{"compound": "BaP₂Pb₂", "space_group": "P6₃/mmc, #194", "method": "r2SCAN+rVV10", "electron DOS mass [m_0]": 0.13, "smallest principal value of the conduction-band effective mass tensor [m_0]": 0.12, "electron effective mass in the heaviest direction [m_0]": 0.20, "energy separation to the next conduction band at the CBM [eV]": 0.33, "hole density-of-states effective mass [m_0]": 0.23, "lowest hole effective mass in any crystal direction [m_0]": 0.14}
{"compound": "O₆Ra₂TaTl", "space_group": "Fm3̄m, #225", "method": "r2SCAN", "electron DOS mass [m_0]": 0.72, "smallest principal value of the conduction-band effective mass tensor [m_0]": 0.35, "electron effective mass in the heaviest direction [m_0]": 0.35, "energy separation to the next conduction band at the CBM [eV]": 2.24, "hole density-of-states effective mass [m_0]": 8.80, "lowest hole effective mass in any crystal direction [m_0]": 0.87}
{"compound": "AuLi₇N₂", "space_group": "Cmmm, #65", "method": "r2SCAN+rVV10", "electron DOS mass [m_0]": 0.31, "smallest principal value of the conduction-band effective mass tensor [m_0]": 0.05, "electron effective mass in the heaviest direction [m_0]": 3.32, "energy separation to the next conduction band at the CBM [eV]": 2.31, "hole density-of-states effective mass [m_0]": 0.38, "lowest hole effective mass in any crystal direction [m_0]": 0.12}
{"compound": "LiP₃Zn₄", "space_group": "Cm, #8", "method": "r2SCAN", "electron DOS mass [m_0]": 0.49, "smallest principal value of the conduction-band effective mass tensor [m_0]": 0.23, "electron effective mass in the heaviest direction [m_0]": 0.28, "energy separation to the next conduction band at the CBM [eV]": 1.64, "hole density-of-states effective mass [m_0]": 0.77, "lowest hole effective mass in any crystal direction [m_0]": 0.27}
{"compound": "ScTeI", "space_group": "Pmmn", "method": "r2SCAN+D4", "electron DOS mass [m_0]": 2.38, "minimum CB to CB+1 separation ΔE_min around the CBM [eV]": 0.00, "smallest principal value of the conduction-band effective mass tensor [m_0]": 0.74, "electron effective mass in the heaviest direction [m_0]": 2.10, "energy separation to the next conduction band at the CBM [eV]": 0.00, "hole density-of-states effective mass [m_0]": 0.77}
{"compound": "NaNbS2", "space_group": "P63/mmc", "method": "r2SCAN+rVV10", "electron DOS mass [m_0]": 2.10, "smallest principal value of the conduction-band effective mass tensor [m_0]": 0.45, "electron effective mass in the heaviest direction [m_0]": 0.78, "energy separation to the next conduction band at the CBM [eV]": 0.77, "hole density-of-states effective mass [m_0]": 0.66, "lowest hole effective mass in any crystal direction [m_0]": 0.51}
{"compound": "PtS₂", "space_group": "P6₃mc, #186", "method": "r2SCAN+rVV10", "electron DOS mass [m_0]": 1.16, "smallest principal value of the conduction-band effective mass tensor [m_0]": 0.33, "electron effective mass in the heaviest direction [m_0]": 0.41, "energy separation to the next conduction band at the CBM [eV]": 1.05, "hole density-of-states effective mass [m_0]": 8.10, "lowest hole effective mass in any crystal direction [m_0]": 1.76}
{"compound": "MgS₂Tl₂", "space_group": "P3̄m1, #164", "method": "r2SCAN", "electron DOS mass [m_0]": 0.66, "smallest principal value of the conduction-band effective mass tensor [m_0]": 0.40, "electron effective mass in the heaviest direction [m_0]": 0.45, "energy separation to the next conduction band at the CBM [eV]": 1.74, "hole density-of-states effective mass [m_0]": 0.92, "lowest hole effective mass in any crystal direction [m_0]": 0.18}
{"compound": "cubic KNbO₃", "method": "r2SCAN", "electron DOS mass [m_0]": 1.98, "smallest principal value of the conduction-band effective mass tensor [m_0]": 0.46, "electron effective mass in the heaviest direction [m_0]": 0.46, "energy separation to the next conduction band at the CBM [eV]": 0.00, "hole density-of-states effective mass [m_0]": 7.58, "lowest hole effective mass in any crystal direction [m_0]": 1.98}
{"compound": "Ge₅Li₄O₁₂", "space_group": "C2/c, #15", "method": "r2SCAN", "electron DOS mass [m_0]": 0.39, "smallest principal value of the conduction-band effective mass tensor [m_0]": 0.36, "electron effective mass in the heaviest direction [m_0]": 0.44, "energy separation to the next conduction band at the CBM [eV]": 1.45, "hole density-of-states effective mass [m_0]": 3.92, "lowest hole effective mass in any crystal direction [m_0]": 1.93}
{"compound": "normal spinel Mg₂O₄Sn", "method": "r2SCAN", "electron DOS mass [m_0]": 0.31, "smallest principal value of the conduction-band effective mass tensor [m_0]": 0.32, "electron effective mass in the heaviest direction [m_0]": 0.32, "energy separation to the next conduction band at the CBM [eV]": 2.12, "hole density-of-states effective mass [m_0]": 7.87, "lowest hole effective mass in any crystal direction [m_0]": 2.37}
{"compound": "LaCuOSe", "space_group": "P4/nmm", "method": "r2SCAN", "electron DOS mass [m_0]": 0.828, "smallest principal value of the conduction-band effective mass tensor [m_0]": 0.432, "electron effective mass in the heaviest direction [m_0]": 3.637, "energy separation to the next conduction band at the CBM [eV]": 0.22, "hole density-of-states effective mass [m_0]": 2.009, "lowest hole effective mass in any crystal direction [m_0]": 0.637, "observed": "LaCuOSe (P4/nmm): hole mass = 1.6 m_e (film, 1.7e+21 carriers per cm³, Mg-doped, degenerate, Drude analysis with Hall data, free-carrier absorption)"}